First-principles data

Crystal, System, Theory, Remark, Ground-state Bader charge of Cl [e], "Final-state Bader charge of Cl, including the core-hole charge [e]", "ΔN_Bader of the adsorbate (core-hole state minus ground state, overestimates charge transfer)"
amorphous InGaZnO4 with 6.9 OH per nm², "Cl atom (in Cl2Zr; bonded to Zr) of the adsorbed product of the step O-H* + O-ZrCl3* → (O)2ZrCl2* + HCl (earlier: ZrCl4 binds at O-H and loses Cl as HCl), coverage 0.86 per nm²", r²SCAN on r²SCAN+rVV10 geometries, "one small patch, and a learned potential made the glass; the surface is metastable, as it has a lower form; the product may have lower forms", -0.66, 0.08, 0.27